First-principles data

According to HSE06 ΔSCF on r²SCAN+rVV10 geometries, an Al atom (in CH4Al; bonded to H and C, and to 2 O of the surface) of reacted AlMe (turned into CH4Al (with H from the slab, on O)) on hydroxylated α-Al2O3(0001), with 15.3 bridging OH per nm² (coverage 0.73 per nm²) (remark: its lab check passed, but had no case like this; other products may be lower) has an Al 2p3/2 chemical shift referenced to the substrate's own Al 2p3/2 line of -0.02 eV.